DFT results

the reaction Ru(chd)(CO)* → Ru(chd)* + CO* on Ru(10-15) (chd: 1,3-cyclohexadiene) was studied in harmonic transition-state theory on RPBE//rev-vdW-DF2 (remark: an adsorbate's ring lies on the surface, and has nearly left its metal), where its log10 of the forward rate constant in s⁻¹ (200 °C) equals 13.0, its log10 of the forward rate constant in s⁻¹ (300 °C) equals 13.1 and its log10 of the forward rate constant in s⁻¹ (400 °C) equals 13.1.

An O atom (bonded to 1 In, 2 Ga and 1 Zn; 3.53 Å from the defect) at an O vacancy (charge 0; the missing O was bonded to 1 In, 1 Ga and 2 Zn; nearest metals Zn at 1.6 Å, Zn at 1.6 Å, In at 2.0 Å, Ga at 2.3 Å and Zn at 3.3 Å) in amorphous In-Ga-Zn-O (In:Ga:Zn = 2:1:3) was studied in LAK on r2SCAN geometries (remark: such values missed their lab check; a learned potential made the glass; the sign means little, as η is near 1), where its quadrupole coupling C_Q of ¹⁷O equals -2.09 MHz.

Within PBEsol ΔSCF on r2SCAN+rVV10 geometries, a surface Hf atom (bonded to 5 O, and to Cl of the adsorbate; 0.9 Å below the adsorbate-free surface's top heavy atom) beside intact adsorbed TaCl5 on clean monoclinic HfO$_2$(001) slab (coverage 0.95 per nm²) (remark: its lab check passed, but had no case like this; the surface is metastable, as it has a lower form; at best metastable, as a reacted form is lower; less sure for a transition metal in a compound) is found to have a core-level Hf 4f7/2 binding-energy shift (relative to the substrate's own line) of -0.09 eV.

Within hybrid DFT (HSE06), Au on Si's site next to interstitial C in diamond cubic Si [Fd-3m] (net spin 1 μB at charge 0 and 0 μB at charge -1) (remark: the spin is unsure; the same atoms are lower as another defect; may be a broken-symmetry spin state) is found to have a transition level above valence band (0/-1) of 0.59 eV and a transition level below conduction band (0/-1) of 0.55 eV.

Within r2SCAN+rVV10, a surface O atom (bonded to H and Zr, and to C of the adsorbate; 0.4 Å above the adsorbate-free surface's top heavy atom) beside intact adsorbed benzaldehyde on hydroxylated monoclinic ZrO2(-111), with 4.5 bridging OH per nm² (coverage 0.75 per nm²) (remark: a bond of the surface opens) is found to have a bond length O-H of 0.97 Å, a bond length O-Zr of 2.32 Å and a bond length O-C (to the adsorbate) of 1.51 Å.

Within DD-PBE0 on HSE06 geometries, In$_\text{Ga}$–Vac$_\text{O}$ in beta-gallium oxide (charge +1, spin 1/2, on the Ga site with 4 O at a mean 1.84 Å and the O site with 3 Ga at a mean 1.91 Å, about Cs symmetry, nucleus: Ga with 4 O at 1.82 to 1.92 Å, 5.6 Å from the atom with the most spin) (remark: this charge is never the stable one) is found to have a quadrupole coupling eQVzz/h of ⁶⁹Ga of 24.2 MHz and a net spin on the atom (in its Voronoi cell) of 0.003 electrons.

Within hybrid DFT (HSE06), a regular O atom (as a self-trapping site) near the interface of SiO2 on the polar faces of 4H-SiC (model 3) (1.0 Å into the amorphous SiO2 from interface 1, the Si face, (0001), of 4H-SiC against SiO2, at a site bonded to 2 Si, Fermi level at the VBM of 4H-SiC) (remark: one site in one model; not checked against measurements) is found to have a formation energy from the neutral site as built (charge 0) of 0.00 eV.

Within r2SCAN+rVV10//rev-vdW-DF2, SiBrI* dissociation to SiBr* and I* on Mo/Si-terminated t-MoSi$_2$(110) (remark: not checked against measurements) is found to have a reaction energy (each species adsorbed separately) of -0.17 eV.

Within r2SCAN+rVV10 + harmonic transition-state theory on rescaled r2SCAN geometries and vibrations, S hopping between interstitial positions in trinickel silicide (Ni$_3$Si) [Pm$\bar{3}$m, #221] (under 1 bar of S2, as if the solution stayed dilute and no compound formed) (remark: not checked against measurements; the small cell strains the interstitial, raising its energy; the small cell strains the saddle, raising its energy; one hop wasn't confirmed by a DFT saddle, so a barrier may be higher) is found to have a log10 of the permeability in atoms/(m s) (100 °C) of -37.2, a log10 of the permeability in atoms/(m s) (400 °C) of -12.8 and a log10 of the permeability in atoms/(m s) (800 °C) of -1.5.

Al on Si's site next to F on O's site in ZrSiO4 [I41/amd] (in its lowest form at each charge) was studied in HSEsol (remark: the supercell may bias an open shell's anisotropy; not checked against measurements), where its slope of the formation energy with tensile biaxial strain in the (001) plane (charge +1, Fermi level at the valence band top) equals -42 meV/%, its slope of the formation energy with tensile strain under uniaxial stress along [100] (charge +1, Fermi level at the valence band top, minimum over orientations) equals -22 meV/% and its slope of the formation energy with tensile strain under uniaxial stress along [100] (charge +1, Fermi level at the valence band top, maximum over orientations) equals -18 meV/%.

B$_\text{Si}$–Be$_\text{Si}$ in 4H-silicon carbide (4H polytype, charge 0, spin 1/2, on the hexagonal site of Si and the hexagonal site of Si, about C1 symmetry, nucleus: Si with 4 C at 1.86 to 1.93 Å, 1.86 Å from the atom with the most spin) was studied in hybrid DFT (HSE06) (remark: the cell is far too small for this state), where its net spin on the atom (in its Voronoi cell) equals 0.002 electrons, its net s spin on the atom (in its PAW sphere) equals -0.001 electrons and its net d spin on the atom (in its PAW sphere) equals 0.004 electrons.

the gas-phase protolysis Sn(CH3)4 + CH3C(O)OH → Sn(CH3C(O)O)(CH3)3 + CH4 was studied in ωB97M-V//ωB97X-D3(BJ), where its Eckart tunneling factor at the highest transition state (100 °C) equals 2.9, its Eckart tunneling factor at the highest transition state (200 °C) equals 1.9, its Eckart tunneling factor at the highest transition state (300 °C) equals 1.5 and its Eckart tunneling factor at the highest transition state (400 °C) equals 1.3.